gaseous YCp2(SH)⁺, doublet, cation of: bis(cyclopentadienyl)(sulfanyl)yttrium | ωB97X-D3(BJ) | Hirshfeld charge on the Y atom: 0.66 e | least positive Hirshfeld charge on one cyclopentadienyl ligand: 0.04 e | most positive Hirshfeld charge on one cyclopentadienyl ligand: 0.19 e | Hirshfeld charge on the sulfanyl ligand: 0.11 e | Hirshfeld spin population on the Y atom: 0.01 | lowest Hirshfeld spin population on one cyclopentadienyl ligand: 0.02